Calculated properties

1. ordered GeSe0.25S0.75 (space group P-1), Cu_i defect, ordered alloy: DD-RSH-CAM distance from the Cu atom to its nearest neighbour, S (charge +1) 2.34 Å, distance from the Cu atom to its nearest neighbour, S (charge -1) 2.33 Å